Calculated properties

Formula & Symmetry & System & Functional & Remark & Result \\
\hline
non-crystalline Ga-Zn oxide of metal composition Ga:Zn = 1:1 & - & O atom (neighbours Ga at 1.81 Å (which has 4 O), Ga at 1.84 Å (4 O), Zn at 2.11 Å (4 O); 3.52 Å from the defect) at an O vacancy (charge +2; the missing O was bonded to 2 Ga and 1 Zn; nearest metals Zn at 2.5 Å, Ga at 2.9 Å, Ga at 2.9 Å, Zn at 2.9 Å and Ga at 3.1 Å) & r²SCAN ΔSCF & not checked against measurements; a learned potential made the glass; includes a lasting rearrangement of the glass; without the cell's charged background, about 0.2 eV higher per unit of positive charge & oxygen 1s core-level binding energy minus its mean value in the film without defects -0.42 eV \\
amorphous mixed oxide of indium, gallium and zinc in the atomic proportions 3:2:1 & - & In atom (neighbours O at 2.09, 2.12, 2.21, 2.33 and 2.45 Å; H at 1.85 Å; nearest metal Zn at 3.10 Å; 1.85 Å from the defect) at interstitial H (charge -1; as H on metal; nearest metals In at 1.9 Å, In at 1.9 Å, Zn at 2.3 Å, In at 2.7 Å and Ga at 3.3 Å) & HSE06 ΔSCF on r²SCAN geometries & not checked against measurements; a learned potential made the glass; usually not the lowest form at this charge; without the cell's charged background, about 0.2 eV higher per unit of positive charge & indium 3d core-level binding energy minus its mean value in the film without defects 0.33 eV \\
monoclinic ZrO$_2$ & - & $\mathrm{Al_{Zr}}$-$\mathrm{Ta_{Zr}}$, charge +1, spin 1/2, about C1 symmetry, nucleus: Zr with 7 O at 2.04 to 2.31 Å, 2.31 Å from the atom with the most spin & DD-PBE0 on HSE06 geometries & a lower, rearranged state exists & C$_Q$(⁹¹Zr) -36.8 MHz; Voronoi spin population of the atom -0.012 electrons \\
baddeleyite-type HfO$_2$ & - & $\mathrm{W_{Hf}}$-$\mathrm{Y_{Hf}}$, charge 0, spin 1/2, about C1 symmetry, nucleus: Y with 7 O at 2.16 to 2.35 Å, part of the defect, 3.31 Å from the atom with the most spin & r²SCAN on HSE06 geometries & hardly checked against measurements for such a metal; the isotropic part lacks core polarization & A$_{iso}$(⁸⁹Y) -4.00 MHz; anisotropic ⁸⁹Y hyperfine parameter b (A∥ = a + 2b) -0.31 MHz \\
amorphous In2O3 & - & In atom (with a share of the trapped electrons; neighbours O at 2.12, 2.13, 2.19 and 2.38 Å; nearest metal In at 2.77 Å; 4.03 Å from the defect) at interstitial H (charge -1; as a hydroxyl; nearest metals In at 2.7 Å, In at 2.8 Å, In at 2.9 Å, In at 3.2 Å and In at 3.7 Å) & LAK on r²SCAN geometries & such values missed their lab check, which had only other elements; a learned potential made the glass; metals trap two of the electrons, and in HSE06 such forms are almost never as stable as charge +1 & indium-115 quadrupolar coupling C_Q -318 MHz; asymmetry η$_Q$ of the quadrupole coupling tensor 0.18 \\
layered hexagonal (held flat) Al0.75Sc0.25N with Si on 6.25% of the cation sites and compensating vacancies on 2.08% of the cation sites & - & clamped to the wurtzite phase's (0001) plane at -3% biaxial strain, one quasi-random Al32Sc12Si3N48 cell & PBEsol & the same calculation in HSE06 missed its lab check & calculated E$_g$ (counting any defect levels) 1.97 eV \\
bare TiN(100) & - & ordered monolayer of the alcohol C10H5F17O (R-OH → RO* + ½ H2, R = 1H,1H,2H,2H-perfluorodecyl), 3.2 molecules per nm², 2 per cell & optB88-vdW on rev-vdW-DF2 geometries & this kind of calculation missed its lab check; such changes were mostly too negative; noisy by about 0.05 eV & work-function modification Δϕ due to the coating 0.86 eV \\
reaction Mo(acac)3(g) + SiH4(g) → Mo(s) + SiH3OC(CH3)(CHC(CH3)(O))(g) + 8/5 CH2CCHCCH(g) + 2 CO2(g) + 43/10 H2(g) & - & acac: acetylacetonate & ωB97M(2) with measured sublimation enthalpies & the same calculation in ωB97M-V missed its lab check & heat of reaction at 298 K (ΔH) 7.51 eV \\
saturated AlN(10-10) with one Al–NH$_2$ bond per topmost Al and one N–H bond per topmost N & - & band of the rock of CH3 bonded to C (mixed with the rock of CH2 bonded to C and N; the lower in wavenumber of 2 such; 2 modes per cell) at the reacting site after the step N-H* + Hf(NEtMe)4 → N-Hf(NEtMe)3* + HNEtMe, in-plane cell area of 0.9 nm² & r²SCAN+rVV10 & noisy force constants; the product may have lower forms & intensity-weighted band center in the harmonic approximation 788 cm-1; ν̃_harm with H replaced by ²H 581 cm-1 \\
Ni & Fm-3m, #225 & stretched along [211], otherwise unconstrained & RPBE & not checked against measurements; in PBEsol an instability sets in before the peak & engineering strain at the peak of the tensile stress–strain curve 20 % \\
amorphous Si$_2$N$_2$O slab bearing 1.7 NH$_2$, 3.4 OH and 3.4 NH per square nanometer of surface & - & band of the O-H stretch of OH bonded to Si (one mode per cell), in-plane cell area of 1.2 nm² & rev-vdW-DF2 & one small patch, and a learned potential made the glass & mean length of the bonds involved in the stretch 0.974 Å \\
the gas-phase protolysis Hf(OH)I3 + H2O → Hf(OH)2I2 + HI & - & - & PBE0-D3(BJ)//ωB97X-D3(BJ) & the same calculation in ωB97M-V missed its lab check on activation energies & activation enthalpy at 298 K relative to the separated reactants on the singlet surface 20.3 kJ mol⁻¹ \\
the reaction CH2CCH* → CH2C* + CH* on Al-terminated Ni2Al3(10-11) & - & - & harmonic transition-state theory on r²SCAN+rVV10//rev-vdW-DF2 & the same calculation in rev-vdW-DF2 missed its lab check on barriers; a much lower path may exist & lg(k$_{fwd}$/s⁻¹) at 200 °C -7.9; lg(k$_{fwd}$/s⁻¹) at 300 °C -4.2; lg(k$_{fwd}$/s⁻¹) at 400 °C -1.6; log10 of the reverse rate constant in s⁻¹ at 300 °C, per site at unit coverages -13.3 \\
aqueous [Mn(C3H2O4)(H2O)4]⁺ & - & octahedral, quintet, ligand bound by 2 carboxyl O; ligand, in any protonation state: malonate & B3LYP-D4/C-PCM with no outer waters & - & r(Mn–O_carboxyl) 1.868 Å; distance from Mn to the nearest coordinated water oxygen 2.021 Å; largest Mn–O$_w$ bond distance 2.231 Å \\
the gas-phase ligand exchange Ti(N(CH3)2)4 + Al(CH3)2Cl → Ti(N(CH3)2)3Cl + Al(N(CH3)2)(CH3)2 & - & - & transition-state theory with Eckart tunneling on PBE0-D3(BJ)//ωB97X-D3(BJ) & not checked against measurements; a lower saddle may exist; overstated, as the saddle lies below the reactants & base-10 logarithm of the limiting high-pressure rate constant k$_∞$ in cm³ molecule⁻¹ s⁻¹ at 100 °C -9.6; base-10 logarithm of the limiting high-pressure rate constant k$_∞$ in cm³ molecule⁻¹ s⁻¹ at 200 °C -9.7; base-10 logarithm of the limiting high-pressure rate constant k$_∞$ in cm³ molecule⁻¹ s⁻¹ at 300 °C -10.5; base-10 logarithm of the limiting high-pressure rate constant k$_∞$ in cm³ molecule⁻¹ s⁻¹ at 400 °C -11.3 \\
SiCl$_4$(ads) on NbSi$_2$(10-12) (Si-term., 6.5 CH$_3$/nm² preadsorbed) & - & in-plane cell area 1.53 nm² & r²SCAN+rVV10//rev-vdW-DF2 & the same calculation in rev-vdW-DF2 missed its lab check on clean surfaces; the surface itself rearranges; may include a further rebuilding of the surface & E$_{ads}$ (negative if bound) -0.39 eV; adsorption energy difference from the bare surface (positive if weaker) 0.03 eV \\
wurtzite ZnO & P6$_3$mc, #186 & $\mathrm{Mn_{Zn}}$, defect charge +1, spin moment 4 μ$_B$, concentration 1·10²⁰ cm⁻³, RTA solution at T = 300 K, neglecting scattering by free electrons and holes & HSE06 (partly with r²SCAN force constants) + T-matrix and Boltzmann transport & the same calculation in r2SCAN missed its lab check on dopants that give free carriers; the defect's scattering is probably a little low; leaves out scattering by the defect's spin or reorientation; from a small supercell, whose images affect the defect strongly & frequency below which phonons carry 50% of the heat 1.9 THz; MFP below which phonons contribute 50% of the lattice thermal conductivity 120 nm \\
substitutional Al on the Si site near the interface of SiO$_2$ on the polar faces of Al$_{0.25}$Ga$_{0.75}$N & - & amorphous SiO$_2$ on Al$_{0.25}$Ga$_{0.75}$N(000-1) (N face), interface no. 2, 5.7 Å from the interface into the SiO$_2$, site with 4 O nearest neighbours & HSE06 & one site in one model; includes a wider rearrangement of the stack; involves a charge at which the stack's own anions bond to each other; not converged with the cell's size; this method missed its lab check & E(+2/0) − E$_V$, with E$_V$ of Al$_{0.25}$Ga$_{0.75}$N 0.59 eV; depth of the (+2/0) level below the Al$_{0.25}$Ga$_{0.75}$N conduction band minimum 3.13 eV; (+2/0) charge transition level above the VBM of amorphous SiO$_2$ 1.42 eV; trap level (+2/0) below E$_C$ of a-SiO$_2$ 6.05 eV \\
zinc-blende CdTe & F-43m, #216 & $\mathrm{Si_{i}}$ & G0W0 from r²SCAN + r²SCAN+rVV10 relaxation energies & a lower state may be missing; spin-orbit coupling matters here, and is left out; not converged with the cell's size; not checked against measurements & ε(+2/0) − E$_v$ 1.21 eV \\
the reaction AlHI2* → AlHI* + I* on Al/Cu-terminated η2-CuAl(001) (axes b < c < a) & - & - & harmonic transition-state theory on optB88-vdW//rev-vdW-DF2 & the same calculation in rev-vdW-DF2 missed its lab check on barriers & lg(k$_{fwd}$/s⁻¹) at 200 °C 11.7; lg(k$_{fwd}$/s⁻¹) at 300 °C 11.9; lg(k$_{fwd}$/s⁻¹) at 400 °C 12.0; log10 of the reverse rate constant in s⁻¹ at 300 °C, per site at unit coverages 10.4; reactive sticking coefficient at 300 °C (log10) 0.0 \\
MgZnSe$_2$ & P-4m2, #115 & $\mathrm{Cl_{i}}$, ordered phase of the alloy, optimal growth conditions for incorporation, Cl chemical potential -1.9 eV relative to its elemental reference & r²SCAN+rVV10 with HSE06 band edges & a lower state may be missing; the guest may have taken a host atom's site; not checked against measurements & E$_{form}$ at the VBM (q = +1) 1.01 eV \\
Sb substituting for Si at the coincidence interface of C54 TiSi2(001) with Ta-terminated WC-type TaN(0001) & - & one solute atom per 1.38 nm², matched at 7:19 surface cells, rotated by 4.2°, TaN strained by -1.2% and -1.8%, with a the shortest axis and c the longest & PBEsol & not checked against measurements; an idealized interface, with no sites tried inside the TaN & min E$_{seg}$ vs. substitutional solute in bulk TiSi$_2$ (E$_{seg}$ < 0: segregation favored) -0.36 eV \\
elementary step SiH$_3$Cl* → SiH$_2$Cl* + H* on TaSi$_2$(10-12) (Si termination) with CH$_3$ pre-adsorbed at 7.9 per nm² & - & in-plane cell area 1.53 nm² & harmonic transition-state theory on rev-vdW-DF2 & this method missed its lab check on clean surfaces' barriers; the surface itself rearranges; an adsorbed state may be short-lived; it may split as it lands; the layer has a lower arrangement that the search missed & lg(k$_{fwd}$/s⁻¹) at 200 °C 12.5; lg(k$_{fwd}$/s⁻¹) at 300 °C 12.6; lg(k$_{fwd}$/s⁻¹) at 400 °C 12.7 \\
Ta-substituted anatase TiO$_2$ (I41/amd) ([Ta] = 1.8×10²¹ cm⁻³, 6.25% of Ti sites) & - & periodic dopants in the neutral charge state, lattice vectors of the r2SCAN-relaxed undoped host, spin-orbit effects omitted & r2SCAN & the same calculation in HSE06 missed its lab check & optical effective mass along the c axis (undoped host, rigid bands, same electron concentration) 13.7 m_e; optical effective mass perpendicular to the c axis (undoped host, rigid bands, same electron concentration) 0.760 m_e \\
the aqueous equilibrium [VO2(C3H4O4)(H2O)3]⁺ + C3H4O4 ⇌ [VO(C3H3O4)(C3H4O4)(OH)]⁺ + 3 H2O & - & ligand, in any protonation state: malonate & ωB97M-V/SMD//B3LYP-D4 with 12 explicit outer waters & not checked against measurements, and ωB97M-V/SMD's mean absolute error on binding constants is 2.5 log units; a species often fell apart among outer waters & log K value for the reaction at 25 °C 0.9; standard free energy of reaction (ΔG°_r, 25 °C) -5.0 kJ mol⁻¹ \\
gaseous SnH2(NH3) & - & name: amminedihydridotin & binary-encounter-Bethe (BEB) theory on G0W0 levels//ωB97X-D3(BJ) & not checked against measurements & total electron impact ionisation cross-section at 8 eV 0.117 Å²; total electron impact ionisation cross-section at 10 eV 0.997 Å²; total electron impact ionisation cross-section at 12 eV 2.17 Å²; total electron impact ionisation cross-section at 15 eV 3.76 Å²; total electron impact ionisation cross-section at 20 eV 5.87 Å²; total electron impact ionisation cross-section at 30 eV 8.29 Å² \\
reaction H$_2$* → 2 H* on Al-terminated NiAl(100) & - & - & harmonic transition-state theory on rev-vdW-DF2 & this method missed its lab check on barriers & lg(k$_{fwd}$/s⁻¹) at 200 °C 8.2; lg(k$_{fwd}$/s⁻¹) at 300 °C 8.5; lg(k$_{fwd}$/s⁻¹) at 400 °C 8.7; log10 of the reverse rate constant in s⁻¹ at 300 °C, per site at unit coverages 3.0; reactive sticking coefficient at 300 °C (log10) -2.7 \\
loss of one H atom from adsorbed NH$_2$NH to the Rh(100) surface, leaving NH$_2$N* and H* & - & - & rev-vdW-DF2 & this method missed its lab check & intrinsic activation energy of the surface step, from the adsorbed reactant 1.06 eV \\
amorphous Ga-Zn oxide (Ga:Zn = 1:2) & - & Zn atom (with a share of the trapped electrons; neighbours O at 1.86 and 1.99 Å; nearest metal Ga at 2.37 Å; 1.39 Å from the defect) at an O vacancy (charge 0; the missing O was bonded to 1 Ga and 3 Zn; nearest metals Zn at 1.4 Å, Ga at 1.7 Å, Zn at 2.5 Å, Zn at 2.7 Å and Zn at 2.8 Å) & HSE06 on r²SCAN geometries & such values missed their lab check; a learned potential made the glass & ⁶⁷Zn NQCC (C_Q) 49.8 MHz; asymmetry η$_Q$ of the quadrupole coupling tensor 0.68 \\
4H-SiC & - & $\mathrm{Ga_{Si}}$-$\mathrm{C_{i}}$, 4H polytype, charge 0, spin 1/2, on the quasi-cubic site of Si, about Cs symmetry, nucleus: C with 4 Si at 1.86 to 1.90 Å, 3.02 Å from the atom with the most spin, mean of 2 alike & r²SCAN on HSE06 geometries & in a test radical the isotropic part was over 25% off the all-electron value & A$_{iso}$(¹³C) 12.9 MHz; dipolar part of the ¹³C hyperfine interaction, (A∥ − A$_{iso}$)/2 2.02 MHz \\
zinc-blende ZnS & F-43m & interstitial H, net spin 1 μB at charge 0 and 0 μB at charge -1 & DD-r²SCAN + one-dimensional multiphonon theory with HSE06 coupling & one charge is never the lowest (negative U); from an extrapolated curve; other routes probably dominate; such values missed their lab check badly, and real capture can be far faster & direct MPE hole capture cross section at room temperature (initial charge -1) 1.2e-21 cm² \\
gaseous Fe(CO)4(NMe3) & - & name: tetracarbonyl(trimethylamine)iron & binary-encounter-Bethe (BEB) theory on G0W0 levels//ωB97X-D3(BJ) & not checked against measurements & total electron impact ionisation cross-section at 8 eV 0.136 Å²; total electron impact ionisation cross-section at 10 eV 0.743 Å²; total electron impact ionisation cross-section at 12 eV 1.44 Å²; total electron impact ionisation cross-section at 15 eV 2.82 Å²; total electron impact ionisation cross-section at 20 eV 7.92 Å²; total electron impact ionisation cross-section at 30 eV 16.5 Å² \\